Calculated properties

At the DFT (r2SCAN) level, a Ga atom (bonded to 4 O; 3.55 Å from the defect) at an O vacancy holding one H (charge +1; as H on metal; the missing O was bonded to 2 In, 1 Ga and 1 Zn; nearest metals In at 2.0 Å, Zn at 2.1 Å, Ga at 2.2 Å, In at 2.8 Å and Zn at 3.2 Å) in non-crystalline InGaZnO₄ (remark: such values missed their lab check; a learned potential made the glass; the sign means little, as η is near 1) shows a quadrupole coupling C_Q of ⁷¹Ga of 24.7 MHz and a field-gradient asymmetry η of 0.90.